Task: estimate the PBEsol result for MnB2 (space group Cmmm, orthorhombic) (remark: not the ground state).
Answer: net spin moment 0.58 μB per atom
Experiment gives MnB2 (AlB2 type, P6/mmm) a saturation moment per atom of 0.0833 μB (bulk magnetic measurements).